Calculated properties

PBEsol gives H grain-boundary diffusion in fcc Al along the Σ5 (310)[001] symmetric tilt boundary (remark: the same calculation in r2SCAN missed its lab check) an energy penalty for substitutional occupancy by H relative to its most stable state there of 0.67 eV and an energy difference between interstitial H and the most stable state of H there of 0.00 eV. PBEsol predicts that H diffusion along the Σ7 (21-30)[0001] symmetric tilt grain boundary in hcp Ru (remark: the same calculation in r2SCAN missed its lab check) has an energy penalty for substitutional occupancy by H relative to its most stable state there of 1.10 eV and an energy difference between interstitial H and the most stable state of H there of 0.00 eV.